formula & symmetry & system & functional & remark & result & experimental value \\
\hline
W2Ti2S7Se & P3m1 & -1.5% biaxial strain in the (0001) plane & optB86b-vdW & - & theoretical E_g 0.00 eV & - \\
YLu2ScO6 & P1 & - & r²SCAN & doubtful & hole effective mass m_h* harmonically averaged over directions 1.724 m_e & - \\
Zn2As2O7 & C2/m & at 15 GPa & LDA & - & theoretical smallest direct gap 3.129 eV & - \\
Y6Zn3AlGa2 & Immm & - & GGA-PBEsol & - & formation enthalpy -0.49 eV/atom & - \\
TiPH & F-43m & - & GGA-PBEsol & without LO-TO splitting & maximum zone-center phonon frequency (no LO-TO splitting) 409 cm-1 & - \\
InAlP2 & R3m & - & GW (G0W0@HSE06) & - & theoretical E_g 2.14 eV & Al0.5In0.5P (alloy, F-43m): smallest direct gap = 2.61 eV (film, 6e+17 carriers per cm³, p-type cladding layer in laser structure, photoreflectance) \\
TiNbPd4 & Cmmm & - & LDA & - & DOS within ~0.4 eV of E_F 0.576 states/eV per atom & - \\
Hf3TiP4 & P3m1 & at a pressure of 2.5 GPa & MACE-MPA-0 (machine-learned potential) & without LO-TO splitting & maximum zone-center phonon frequency (no LO-TO splitting) 360 cm-1 & - \\
Rb2MgGeTe4 & I-42m & -1.6% biaxial strain parallel to (100) & r²SCAN & - & c lattice constant 7.122 angstrom; ρ_calc 4.601 g/cc; mean distance to the closest neighbouring atom 2.876 angstrom; shortest Mg–X distance (X in the first shell) 2.820 angstrom; maximum first-shell Mg–neighbour separation r_max 2.820 angstrom; perpendicular strain ε_⊥ along the (100) normal 1.026 % & - \\
IrCo7 & Fm-3m & lattice parameters set to IrRh7 values & HISS & doubtful: the run may have ended in a false, metastable or unconverged electronic or spin state & lowest q = 0 optical phonon frequency ν_opt (minus sign if imaginary) 117.0 cm-1 & - \\
Ca2BiNbO6 & R-3 & - & GGA-PBEsol & doubtful: two programs disagree under PBEsol & static dielectric constant κ 147.5 & - \\
Ta4WCr & P4/mmm & - & LDA & - & DOS within ~0.2 eV of E_F 1.012 states/eV per atom & - \\
KMg2Cd2P3 & R-3m & - & GGA-PBEsol & doubtful & relative permittivity ε_r (electronic contribution, averaged over directions) 9.107; long-wavelength index of refraction (isotropic average) 3.018 & - \\
BaAs2Bi & C2/m & - & r2SCAN+D3(BJ)-ATM & - & formation enthalpy -0.66 eV/atom & - \\
Sc3In3HfSe8 & R-3m & - & GGA-PBEsol & - & elastic stiffness constant C44 26.83 GPa; ν (Hill average) 0.219; longitudinal sound velocity v_l (polycrystalline) 3.689 km/s; polycrystalline shear wave velocity 2.213 km/s; Debye temperature from elastic wave velocities 248.2 K & - \\
Cu2Bi2O2SSe & P4mm & uniaxially strained by +2.4% along [001] & rVV10 & without LO-TO splitting & maximum zone-center phonon frequency (no LO-TO splitting) 415 cm-1 & - \\